First-principles data

SiHCl$_3$ adsorbed on Si(100)-(2×1) with one NH$_2$ and one H per dimer, all NH$_2$ on the same side of the row, undissociated, 0.85 molecules/nm² | ωB97M-V//r2SCAN+rVV10 (remark: not checked against measurements; distant slab atoms move, so it may depend on the cell's size) | adsorption energy (negative if bound): -0.52 eV
isolated neutral P–I diatomic system, lowest state identified, spin-unrestricted SCF | scalar-relativistic Hartree-Fock (remark: unlike r2SCAN's) | net number of unpaired electrons at 0.4 Å: 2 | net number of unpaired electrons at 0.45 Å: 4
hydrogen interstitial (H_i) in amorphous Ga-Zn oxide with Ga:Zn = 1:2, N = 156 atoms, sample 7, E$_F$ − E$_{CBM}$ = 0, with respect to ½H$_2$ | HISS (remark: a learned potential made the glass; not checked against measurements) | site-minimum formation energy, charge +1: -0.62 eV | defect formation energy at the lowest-energy site (q = -1, only the hydride counted for q = -1): -0.20 eV
product complex of the gas-phase ligand exchange Cu(acac)2 + AlH(CH3)2 → CuH(acac) + Al(acac)(CH3)2, doublet; acac: acetylacetonate | ωB97X-D3(BJ) | S$_{rel}$ (298 K, 1 bar, separated reactants as zero): -185.8 J/(mol K) | oxygen–aluminum interatomic distance for the additional bond joining the reactants: 2.10 Å | Mayer bond order of the additional O–Al bond between the two reactants: 0.29 | Hirshfeld partial charge summed over the first reactant's atoms: 0.28 e | sum of atomic spin populations over the first reactant: 0.81
bare W(110) surface, O atom (bonded to C, and to 2 W of the surface) of intact adsorbed MeCHO, surface concentration Γ = 0.88 nm⁻² | r2SCAN+rVV10 | length of the O–C bond: 1.45 Å | min. O-W bond length (to surface): 2.06 Å | distance from O to the farthest surface W atom bonded to it: 2.21 Å | height above the topmost non-hydrogen atom of the adsorbate-free surface: 1.6 Å
a-HfO$_2$ with a surface OH coverage of 6.7 per nm², reaction O-H* + Hf(NMe2)4 → O-Hf(NMe2)3* + HNMe2 (Hf(NMe2)4 = tetrakis(dimethylamido)hafnium) at a full inhibitor layer of pivalic acid (bound by tBuCOOH + OH* → C5H9O2* + H2O; 3.3 per nm²), A = 1.19 nm² per cell | ωB97M-V//r2SCAN+rVV10 (remark: not checked against measurements; a surface atom is drawn up, over an unknown barrier; one patch of a glass that a learned potential made) | reaction energy to the adsorbed products, relative to the separated reactants: 0.81 eV | reaction energy between isolated reactants and isolated products: 1.07 eV
AlN(0001) slab in which three of every four top aluminum atoms carry NH$_2$ and the fourth carries NH$_3$, reaction N-H* + MoOF4 → N-MoF4(OH)*, A = 1.00 nm² per cell | rev-vdW-DF2//r2SCAN+rVV10 (remark: r2SCAN+rVV10 missed its lab check on barriers; a lower path may exist; other bonds change too; the polar slab has an unscreened field) | E$_{TS}$ relative to the separated reactants: -0.14 eV
gas-phase dissociative ionization e⁻ + SnMe3(NMe2) → SnMe2(NMe2)⁺ + CH3 + 2 e⁻ | B2GP-PLYP-D3(BJ)//ωB97X-D3(BJ) (remark: not checked against measurements) | thermochemical threshold at 0 K: 8.68 eV
ionizing electron collision that splits a free ZrO molecule to give O + Zr⁺ + 2e | CCSD(T)//ωB97X-D3(BJ) (remark: not checked against measurements; a large triples correction; a ground state's spin is unsure; an atom's spin-orbit lowering may be too small) | thermochemical threshold at 0 K: 14.46 eV
cubic AuCu$_3$ (Pm$\bar{3}$m), (001) APB, rigid-body shift (1/2)[110] | RPBE on r2SCAN geometries (remark: the same calculation in r2SCAN missed its lab check) | fault energy per unit area: 16.0 mJ/m²
the reaction Al(acac)(CH3)* → Al(CH3)* + acac* on Al-terminated θ-CuAl2(001), acac: acetylacetonate | harmonic transition-state theory on optB88-vdW//rev-vdW-DF2 (remark: the same calculation in rev-vdW-DF2 missed its lab check on barriers; the surface itself rearranges) | lg(k$_{fwd}$/s⁻¹) at 200 °C: 0.4 | lg(k$_{fwd}$/s⁻¹) at 300 °C: 2.7 | lg(k$_{fwd}$/s⁻¹) at 400 °C: 4.3 | 300 °C reverse rate constant per site at unit coverages, log10(k/s⁻¹): 6.7
gas-phase dissociative ionization e⁻ + GaMe(NCO) → GaMe⁺ + NCO + 2 e⁻ | B2GP-PLYP-D3(BJ)//ωB97X-D3(BJ) (remark: not checked against measurements) | thermochemical threshold at 0 K: 10.80 eV
amorphous phase of In-Ga-Zn-O with 2:2:1 cation stoichiometry, O atom (bonded to 3 In and 1 Zn; 3.79 Å from the defect) at interstitial H (charge +1; as a hydroxyl; nearest metals In at 2.4 Å, In at 2.6 Å, Ga at 2.7 Å, In at 3.1 Å and In at 3.3 Å) | HSE06 on r2SCAN geometries (remark: such values missed their lab check; a learned potential made the glass; includes a lasting rearrangement of the glass) | ¹⁷O C_Q: -1.87 MHz
isolated slab of 6 cation layers cleaved from bulk brookite TiO$_2$ parallel to (100), Miller indices refer to a 9.2 × 5.4 × 5.1 Å cell, 1 O per 28 Å² cell on each surface replaced by 2 Cl each | r2SCAN on r2SCAN+rVV10 geometries (remark: not checked against measurements) | surface energy per unit area (mean of both faces, relative to the crystal and free HCl and H2O at 0 K): 0.79 J/m^2 | ΔE per O → 2 Cl exchange vs. the bare slab (HCl in, H$_2$O out, negative if favorable): -0.629 eV | absolute difference in E$_{vac}$ between the top and bottom surfaces: 0.00 eV
Ti$_3$AlC–monoclinic HfO$_2$–Ti$_3$AlC junction with all three layers (001)-oriented, C atom (bonded to 6 Ti at 2.02 to 2.15 Å; 2.0 Å into the electrode from the electrode's outer plane) in a stack | r2SCAN ΔSCF (remark: atoms' shifts narrowly missed their lab check; one small model of the interface; the stack's own moments are left out) | E$_B$(C 1s) relative to E$_F$, calibrated to one measured peak: 282.00 eV | C 1s CLS vs. mean BE inside the electrode: 0.02 eV
Al (Fm-3m), Y on Al's site at the 1/2⟨110⟩ 60° dislocation, Burgers vector 1/2⟨110⟩, line along ⟨110⟩, glide plane (111), one defect per 8.5 Å of line | r2SCAN on PBEsol geometries (remark: this method missed its lab check) | E$_b$ to the dislocation, positive if attractive: 0.97 eV